DFT results

zircon (ZrSiO4), P incorporated on the Si sublattice next to a Zr vacancy (PSi–VZr), charge -3, C2v symmetry, local vibrational mode: the highest of 2 by RPBE at r²SCAN's lattice (remark: its lab check passed, but had no case like this) -> harmonic wavenumber 1176 cm-1
hydroxylated monoclinic HfO2(-111), with 2.3 terminal OH and 2.3 bridging OH per nm², C atom (bonded to H, 2 C and Hf; one of 8 alike) of intact adsorbed Hf(MeCp)2Me(OMe), coverage 0.76 per nm² by HSE06 ΔSCF on r²SCAN+rVV10 geometries (remark: not checked against measurements) -> core-level C 1s binding-energy shift (relative to C bonded to H, 2 C and Hf in gaseous Hf(MeCp)2Me(OMe), 1.41, 1.42 and 2.53 Å from its heavy neighbours) -0.24 eV
GaAl7N8 [Cm], Be on Al's site, an ordered alloy, on the 4b site with 4 N neighbours at a mean 1.89 Å by HSE06 hybrid DFT (remark: not checked against measurements) -> zero phonon line (electron capture at charge 0) 4.29 eV, relaxation energy (electron capture at charge 0) 1.19 eV, mean phonon energy (electron capture at charge 0) 63 meV, lower bound on the Huang Rhys factor (electron capture at charge 0) 19.0, classical barrier to nonradiative capture (electron capture at charge 0) 2.02 eV, emission peak if radiative (electron capture at charge 0) 3.10 eV
Mo3Al [Pm-3n], free-standing 0.42 nm diameter [111] nanowire, 8 atoms per repeat, as Al2Mo6 by r2SCAN meta-GGA (remark: partly reconstructed from the ideal cut; magnetic here, unlike the bulk, perhaps spuriously; functionals differ widely on its moments; its moments gain little, and may vanish with more k-points) -> largest atomic magnetic moment 0.39 μB, lowest atomic magnetic moment (negative if opposed to the largest) -0.27 μB, net sum of the atomic magnetic moments (per 8-atom cell) 0.01 μB
single ruthenium atom substituted into the molybdenum lattice 2.1 Å beneath the (110) face by BEEF-vdW on rescaled rev-vdW-DF2 geometries (remark: the same calculation in rev-vdW-DF2 missed its lab check on pure metals) -> substitution energy (Ru taken from solid Ru, Mo returned to solid Mo) 0.62 eV, segregation energy (from the like site 4.4 Å deep, negative if this site is favored) 0.04 eV
otherwise chlorine-terminated Si(001) 2x1 surface with rebonded SB-type steps, reaction Cl* + H* → HCl(g) (recombinative desorption) at two neighbouring rebonded atoms at a step's foot (Si-Cl and Ge-H), A = 4.73 nm² per surface cell by transition-state theory on HSE06-D3(BJ)//r²SCAN+rVV10 with a CCSD(T) cluster correction (remark: r2SCAN+rVV10 missed its lab check on barriers; the products lie above the transition state; the saddle may be that of another motion) -> log10 of the rate constant of crossing the barrier in s⁻¹ (400 °C) -4.3, log10 of the rate constant of crossing the barrier in s⁻¹ (600 °C) 0.0, log10 of the rate constant of crossing the barrier in s⁻¹ (800 °C) 2.6, log10 of the rate constant of crossing the barrier in s⁻¹ (1000 °C) 4.5
adsorbate-free Co(0001), surface Co atom (bonded to 9 Co, and to 2 F of the adsorbate; 0.1 Å above the adsorbate-free surface's top heavy atom) beside reacted XeF2 (split into Xe (with no bond to the surface) and 2 × F (on Co)), surface coverage 1.19 nm⁻² by r²SCAN ΔSCF on r²SCAN+rVV10 geometries (remark: its lab check passed, but had no case like this; other products may be lower; about the mean of a spin-split line) -> core-level Co 2p3/2 binding-energy shift (relative to the substrate's own line) -0.06 eV, initial-state part of the Co 2p3/2 shift (relative to the substrate's own line) -0.20 eV, final-state (screening) part of the Co 2p3/2 shift (relative to the substrate's own line) 0.14 eV
gas-phase ZrF4···Zn(C2H5)2 adduct formed prior to ligand exchange to Zr(C2H5)F3 and Zn(C2H5)F, multiplicity = 1 by ωB97X-D3(BJ) -> Zn-F distance (bond that the reaction forms) 2.73 Å, Zn-F Mayer bond order (bond that the reaction forms) 0.05